Calculated properties

According to PBEsol+DMFT, Pd2B (space group I4/mcm) has a maximum long-time d-shell magnetic moment in the paramagnetic phase of 0.012 Bohr magnetons, an instantaneous d-shell moment (maximum over sites) of 0.811 Bohr magnetons and a quasiparticle mass enhancement of 1.041.

According to r2SCAN+D3(BJ), C7H5NO5 (space group P-1) (-0.75% isotropic strain within the (001) plane) has a directionally averaged hole effective mass (harmonic mean) of 2.700 mₑ.

According to BLYP, Cu2CrGaO4 (space group P-3m1) (spins parallel) has a maximum local spin moment of 2.399 Bohr magnetons.

According to PBEsol, bismuth oxysulfide (space group Pnnm) (under 6 GPa pressure) has a cell volume per atom of 16 Å^3/atom.